formula	case	method	remark	result
initially bare Si(100), with buckled dimers (p(2×2)), then modified (added HF: 5.1 per nm²)	recoil ejection of H from the surface, kick along the outward normal to the H atom, which has 1 H-Si bond to the surface and is outermost, 1.18 nm² cell at 0 K, one trajectory after a recoil of 3.707 eV	r2SCAN molecular dynamics	-	vertical rise Δz of H at 2.14 fs 0.53 Å; vertical rise Δz of H at 4.98 fs 1.05 Å; vertical rise Δz of H at 9.32 fs 1.56 Å; vertical rise Δz of H at 15.59 fs 2.05 Å
rearranged a-Si3N4 + F + NH system	recoil ejection of H from the surface, individual trajectory of hydrogen recoiling perpendicularly outward from the very top of the slab, initial kinetic energy 5.804 eV, 1 H–N bond to the surface, 0 K, 1.16 nm² cell	r2SCAN molecular dynamics	a learned potential made the glass	vertical rise Δz of H at 1.71 fs 0.53 Å; vertical rise Δz of H at 4 fs 1.03 Å; vertical rise Δz of H at 9.06 fs 1.55 Å; vertical rise Δz of H at 15.49 fs 2.01 Å; vertical rise Δz of H at 22.61 fs 2.54 Å